r2SCAN-L run on SnTaSe2(11-20) surface (space group P-6m2, no. 187), 10.2 Å film finished: electron work function = 4.2 eV
PBEsol run on Y3PdIn5 (space group P31m) finished: DOS within ~0.4 eV of EF = 0.348 states/eV per atom
SevenNet-0 (machine-learned potential) run on SrAg5In (space group I-4m2) finished: Hill shear modulus = 16.23 GPa, E_Hill = 44.72 GPa, elastic stiffness c11 = 78.28 GPa, elastic stiffness c12 = 52.85 GPa, elastic stiffness c13 = 44.39 GPa, elastic stiffness c33 = 110.5 GPa
HISS run on Pd5Ti3 (space group P4/mmm, no. 123), Sn replacing Pd (Sn_Pd) (next to 2 Pd and 8 Ti), 1 in 20 finished: DOS within ~0.4 eV of EF = 0.393 states/eV per atom
LDA run on Ni2ZrMg(010) surface (space group Amm2, no. 38), 5.0 Å film (remark: doubtful: it includes the strain energy of another functional's geometry) finished: surface energy γ = 1.9 J/m^2
DD-PBE0 run on Cd3PbSe2Te2 (space group Cm, no. 8), As replacing Te (As_Te) (next to 4 Cd), 1 in 8 (remark: doubtful: the k-mesh, or the interpolation on it, may be too coarse) finished: theoretical largest spacing between adjacent energy levels near the Fermi level = 1.177 eV
r2SCANh run on alpha-diarsenic tritelluride (space group C2/m, no. 12), vanadium replacing Te (site 1 of 3), 8.33% V (remark: doubtful: the moment doesn't fit the electron count, so bands are partly filled on this k-mesh) finished: theoretical HOMO-LUMO energy gap ΔEHL = 0.000 eV, net spin magnetisation per cell = 2.5 μB, largest atomic spin magnetic moment = 2.416 μB
mTASK run on PtRb4P2 (space group C2/m, no. 12) finished: DOS within ~0.4 eV of EF = 0.779 states/eV per atom
PBEsol run on Al4CoRh5(110) surface (space group P4/mmm, no. 123), 6.3 Å film finished: mean nearest-neighbour distance = 2.516 Å, distance between the top and bottom atomic planes of the slab = 4.354 Å, minimum interatomic distance = 2.478 Å
r2SCAN run on Cs2ReFBr5 (space group I4mm), (100) surface, 14.9 Å film (remark: not the ground state) finished: theoretical band gap = 1.5 eV
LDA run on Au2Zn2In (space group P4/mbm), neutral In vacancy, 30-atom cell, from the pure elements (remark: doubtful: it includes the strain energy of another functional's geometry) finished: ΔEf = 1.1 eV
r2SCAN run on L1₂-ordered AgPt3 finished: unit-cell edge length a = 3.967 Å, volumetric mass density = 18.43 g/cm3, mean nearest-neighbour distance = 2.805 Å, minimum interatomic distance = 2.805 Å [experimental value: a = 3.9 Å (AuCu3 I type (L1_2))]
BEEF-vdW run on Sr3Au4Cu2 (space group C2/m), Mn substituting for Cu, 1 in 6 (remark: doubtful: it includes the strain energy of another functional's geometry) finished: energy of substitution = 0.9 eV
PBEsol run on Ti2Cr2C3 (space group C2/m), (001) surface, 4.8 Å film finished: DOS within ~0.2 eV of EF = 0.760 states/eV per atom
TASK run on CdZnTe2 (space group Pmc21), (110) surface, 11.5 Å film finished: CBM depth below vacuum = 2.9 eV
rVV10 run on niobium(IV) fluoride (NbF4) (space group I4/mmm, no. 139), two-dimensional structure, 3 layers finished: cleavage energy Ecl = 0.5 J/m^2
HSE06 run on YBa2S3, thin (010)-oriented layer, about 13 Å thick (on the ordered crystal's own axes) finished: DOS within ~0.2 eV of EF = 0.334 states/eV per atom
HSE06 run on Y4N2STe2 (space group C2/m, no. 12) finished: E_onset (α = 10 μm⁻¹) = 3.161 eV, reflectivity at 589 nm = 23.66 %, index of refraction at 589 nm = 2.885, k (589 nm) = 0.156, index of refraction at 193 nm = 2.156, k (193 nm) = 1.836
LDA run on Ni3Fe2Mn(010) surface (space group Amm2, no. 38), 5.2 Å film (remark: doubtful) finished: spin polarization around the Fermi energy = -37.55 %
r2SCAN run on MnCa2I6, neutral vacancy on the Mn sublattice (V_Mn) in a sheet, 36-atom cell finished: thickness between the outermost atoms = 3.637 Å, average outward displacement of the defect's nearest neighbors = 0.194 Å, largest displacement magnitude among host-lattice atoms = 0.196 Å
HSE06 run on TaNiSi (space group Pnma), (100) surface, 12.3 Å film finished: DOS within ~0.2 eV of EF = 0.567 states/eV per atom
r2SCAN+D3(BJ) run on Sn2S2SeTe (space group Pm, no. 6) finished: cell volume per atom = 26 A^3/atom
HISS run on Co2CuSrF8(010) surface (space group Cmmm, no. 65), 10.8 Å film finished: CBM depth below vacuum = 4.4 eV
r2SCAN run on AgNi2Co2Nb (space group Imm2, no. 44) finished: theoretical band gap = 0.0 eV